compound; case; theory; remark; result
isolated slab with 8 metal-atom layers built from bulk ferroelectric Pca21 Hf0.5Zr0.5O2 in the (111) orientation; polarization along c, alternating Hf and Zr planes, 4 O per 45 Å² cell on each surface replaced by 2 F each; r²SCAN on r²SCAN+rVV10 geometries; not checked against measurements; "energy of the crystal that it was cut from relative to the bulk monoclinic (P21/c) phase 54.6 meV per cation; vacuum level at the polarization's positive face minus that at its negative face -2.82 eV"
a free-standing (111) film of 8 cation layers cut from rhombohedral (R3) HfO2; indexed on a 5.1 × 5.1 × 5.1 Å cell, bare, faces named by its polarization as cut; r²SCAN+rVV10; not checked against measurements; energy of the crystal that it was cut from relative to the bulk monoclinic (P21/c) phase 189.1 meV per cation